Computed values

HSE06 hybrid DFT run on ordered In₀.₅Ga₀.₅F₂ in C2/m, No. 12 finished: calculated band gap = 3.3 eV
r2SCAN meta-GGA run on NaBrF₂ in P6₃/mmc, No. 194 finished: splitting of the top two valence bands = 0.00 eV
r2SCAN meta-GGA run on MgZr2Au2 in P4/mbm finished: calculated Eg^SOC = 0.00 eV
r2SCAN+rVV10 run on Cs3Rb3Te2Se4 in P-62m finished: distance to the convex hull = 32 meV/atom, atomisation energy per atom = 2.81 eV atom⁻¹, crystallographic density Dx = 3.87 g/cm3, spin-orbit-corrected formation energy per atom = -1.091 eV atom⁻¹